formula & case & theory & remark & result \\
\hline
gas-phase ion-pair formation e⁻ + TeCl(NMe2) → Te(NMe2)⁺ + Cl⁻ + e⁻ & - & B2GP-PLYP-D3(BJ)//ωB97X-D3(BJ) & not checked against measurements & thermochemical threshold energy at 0 K 6.57 eV \\
T-phase (P4mm) PbTiO3 (001) layer between two grounded Pt (001) contacts & 17 cation planes thick, ending in PbO, fcc Pt strained to fit the film, abrupt single-domain model, with Ca in place of all the outermost cations at its top interface & PBEsol on r²SCAN+rVV10 geometries & not checked against measurements & energy difference between the polarities (polarized up minus down) 0.79 J/m² \\